First-principles data

The (001) surface of Al4GeO8 in C2/m (7.6 Å film) was studied in LAK, where its electron affinity (EA) equals 4.20 eV. A (0 0 1)-oriented surface of rock-salt HfN (6.8 Å film) was studied in LDA, where its density of states within about 0.2 eV of the Fermi energy equals 0.340 states/eV per atom. Within PET-OMAD-S (machine-learned potential), a neutral W vacancy defect (site 1 of 4) in STeW in #156 (36-atom cell, from the pure elements) (remark: doubtful: it includes the strain energy of another functional's geometry) is found to have an energy of formation of 1.61 eV. Within LDA, a (11-20)-oriented surface of CCrMoN in #156 (8.4 Å film) (remark: doubtful) is found to have a density of states within about 0.2 eV of the Fermi energy of 0.527 states/eV per atom.